Q: What does r2SCAN+rVV10 give for the etch step (*N)3Si(OH) + H2O(g) + H2O(g) → (*N)2Si(OH)2 + *NH + H2O(g) (H2O breaking the Si-N back bond, with a second H2O as the proton's relay) on amorphous Si3N4 with 4.3 NH2 and 4.3 NH per nm² (at the Si that starts bonded to O at 1.65, N at 1.73, N at 1.78 and N at 1.79 Å, whose 1.78 Å bond breaks, 1.16 nm² cell) (remark: one patch of a glass that a learned potential made; one site of one small amorphous model; the surface is metastable, as it has a lower form)?
A: The Hirshfeld atomic charge q(Si) of the reacting atom at the TS is 0.49 e.